Calculated properties

gaseous Pd(O2CH)2, name: bis(formato)palladium by CCSD(T)//ωB97X-D3(BJ) (remark: not checked against measurements) → vertical ionization energy 10.20 eV, adiabatic ionization energy 10.12 eV, vertical electron affinity 1.35 eV, adiabatic electron affinity 2.40 eV, anion vertical detachment energy 3.78 eV
gaseous SiMe3(OtBu), name: (tert-butoxy)trimethylsilane by CCSD(T)//ωB97X-D3(BJ) (remark: not checked against measurements) → vertical ionization energy 9.68 eV, adiabatic ionization energy 9.09 eV
gaseous InMe2(tBu), name: (tert-butyl)dimethylindium by CCSD(T)//ωB97X-D3(BJ) (remark: not checked against measurements) → vertical ionization energy 8.07 eV, adiabatic ionization energy 7.15 eV, adiabatic electron affinity 0.47 eV, anion vertical detachment energy 1.13 eV
gaseous FeF(CO)4, name: tetracarbonylfluoroiron by r²SCAN-D4//ωB97X-D3(BJ) (remark: not checked against measurements; this method's vertical and adiabatic electronic energies are in an impossible order, so at least one is poor) → vertical ionization energy 8.58 eV
gaseous AlMe2(StBu), name: (tert-butanethiolato)dimethylaluminium by CCSD(T)//ωB97X-D3(BJ) (remark: not checked against measurements) → vertical ionization energy 8.88 eV, adiabatic ionization energy 8.37 eV, adiabatic electron affinity 0.22 eV, anion vertical detachment energy 1.18 eV
gaseous ScCl3(PMe3), name: trichloro(trimethylphosphine)scandium by B2GP-PLYP-D3(BJ)//ωB97X-D3(BJ) (remark: not checked against measurements) → vertical ionization energy 10.05 eV, adiabatic ionization energy 8.91 eV, vertical electron affinity -0.13 eV, adiabatic electron affinity 0.59 eV, anion vertical detachment energy 1.17 eV
gaseous Ge(NH2)(dmamp), name: amido(1-dimethylamino-2-methyl-2-propoxo)germanium by ωB97M-V//ωB97X-D3(BJ) (remark: not checked against measurements) → vertical ionization energy 7.63 eV, adiabatic ionization energy 7.09 eV
gaseous Sn(allyl)2, name: bis(allyl)tin by CCSD(T)//ωB97X-D3(BJ) (remark: not checked against measurements) → vertical ionization energy 7.77 eV, adiabatic ionization energy (the cation is rearranged) 7.30 eV, adiabatic electron affinity (the anion is rearranged) 0.73 eV, anion vertical detachment energy (the anion is rearranged) 1.21 eV
gaseous SnH3(hmds), name: (bis(trimethylsilyl)amido)trihydridotin by PBE0-D3(BJ)//ωB97X-D3(BJ) (remark: not checked against measurements) → vertical ionization energy 8.21 eV, adiabatic ionization energy 7.73 eV, adiabatic electron affinity 0.16 eV, anion vertical detachment energy 1.86 eV
gaseous SeH(OSiMe3), name: hydrido(trimethylsiloxo)selenium by B2GP-PLYP-D3(BJ)//ωB97X-D3(BJ) (remark: not checked against measurements) → vertical ionization energy 8.78 eV, adiabatic ionization energy 8.18 eV, adiabatic electron affinity 0.97 eV, anion vertical detachment energy 3.12 eV
gaseous MoCl5(OH), name: pentachloro(hydroxo)molybdenum by CCSD(T)//ωB97X-D3(BJ) (remark: not checked against measurements) → vertical ionization energy 10.74 eV, adiabatic electron affinity 4.62 eV
gaseous Ge(vinyl)3, name: trivinylgermanium by CCSD(T)//ωB97X-D3(BJ) (remark: not checked against measurements) → vertical ionization energy 6.92 eV, adiabatic ionization energy 6.16 eV, vertical electron affinity 0.99 eV, adiabatic electron affinity 1.66 eV, anion vertical detachment energy 2.25 eV
gaseous SbH(iPr)2, name: hydridodiisopropylantimony by r²SCAN-D4//ωB97X-D3(BJ) (remark: not checked against measurements) → vertical ionization energy 8.07 eV, adiabatic ionization energy 7.65 eV
gaseous As(NHMe)3, name: tris(methylamino)arsine by CCSD(T)//ωB97X-D3(BJ) (remark: not checked against measurements) → vertical ionization energy 8.26 eV, adiabatic ionization energy 7.67 eV
gaseous SnF(hmds), name: (bis(trimethylsilyl)amido)fluorotin by PBE0-D3(BJ)//ωB97X-D3(BJ) (remark: not checked against measurements) → vertical ionization energy 8.53 eV, adiabatic ionization energy 7.87 eV, vertical electron affinity 0.72 eV, adiabatic electron affinity 1.08 eV, anion vertical detachment energy 1.45 eV